crystal; space group; case; theory; remark; result; measured
simple cubic Sb; -; -; CHGNet 0.3.0 (machine-learned potential); -; maximum zone-centre phonon frequency ω_max of the modelled cell 56.29 1/cm; -
cobalt zinc oxide (CoZn2O3); Cmc2_1; spins alternating (001) planes; PBE; -; average volume per atom 12 Å³/atom; -
scandium gallium aluminum nitride (Sc3Ga2Al3N8); P3m1; on the lattice of In3Ga2Al3N8; r2SCAN; -; computed Eg 2.9 eV; -
MgCd3Se4; P3m1; -; revPBE; -; average volume per atom 31 Å³/atom; -
chromium tungsten boride (CrWB2); Amm2; +2.4% biaxial strain in the (100) plane; PBEsol; -; average volume per atom 10 Å³/atom; -
SnSi4CGe4; R3m; at 4 GPa; PBEsol; -; relative change in volume ΔV/V0 -4.500 %; -
magnesium mercury sulfide (MgHg2S3); Pmn2_1; -; PBEsol; -; average volume per atom 24 Å³/atom; -
scandium indium aluminum nitride (Sc2InAlN4); Cmmm; -2% uniaxial strain along [100]; MACE-MPA-0 (machine-learned potential); -; average volume per atom 11 Å³/atom; -
scandium aluminum nitride (Sc3AlN4); Pmmm; -; r2SCAN0; -; computed minimum vertical band gap 2.357 eV; -
Ir4GeSi; R-3m; -; r2SCAN; doubtful: it includes the strain energy of another functional's geometry; heat of formation -0.3 eV atom⁻¹; -
GaAlSbAs; R3m; -; MS2; -; harmonic average of the effective mass of holes over crystal directions 0.151 mₑ; -
tin silicide (SnSi11); C222; -0.8% biaxial strain in the (001) plane; PBEsol; doubtful; E(ε) − E(0) 1.715 meV/atom; -
gold oxide (AuO2); Fd-3m; -; LDA; doubtful; DOS within ~0.4 eV of EF 0.901 states/eV per atom; -
Ba; I4/mmm; -; r2SCAN; -; K0 8 GPa; Ba (Im-3m): bulk modulus = 10.5 GPa
titanium tungsten oxide (TiWO5); Pmc2_1; -; PBE+U; -; electron effective mass 0.91 mₑ; -
barium niobium tin oxide (Ba2NbSnO6); P4/mmm; -; MACE-MPA-0 (machine-learned potential); -; average volume per atom 15 Å³/atom; -
hexagonal GaN; -; +0.5% biaxial strain in the (0001) plane; PBEsol; -; "E(ε) − E(0) 0.703 meV/atom; average in-plane normal stress (+ tensile, − compressive) 2.107 GPa"; -
Cd2PbSSe2; P-3m1; -; r2SCAN; -; average volume per atom 24 Å³/atom; -
tin silicide (SnSi3); P-4m2; on the lattice of GeSi3; PBE; doubtful; DOS within ~0.2 eV of EF 0.023 states/eV per atom; -
Zn5S4Se; R3m; +2% uniaxial strain along [0001]; PBEsol; -; strain averaged over the two transverse directions -0.477 %; -
W-Nb compound WNb6; Fmmm; -1.2% uniaxial strain along [100]; PBEsol; -; "DOS within ~0.2 eV of EF 1.190 states/eV per atom; E(ε) − E(0) 1.641 meV/atom; uniaxial tensile stress (negative in compression) -2.134 GPa"; -
SiH; P-3m1; -3% biaxial strain in the (0001) plane; rev-vdW-DF2; -; "E(ε) − E(0) 13.48 meV/atom; average in-plane normal stress (+ tensile, − compressive) -4.493 GPa"; -
yttrium scandium gallium nitride (Y2ScGaN4); R-3m; -; MACE-MPA-0 (machine-learned potential); -; average volume per atom 13 Å³/atom; -
KLi2BN2; I4/mmm; +1.5% biaxial strain in the (110) plane; LDA; -; strain perpendicular to the (110) plane -0.457 %; -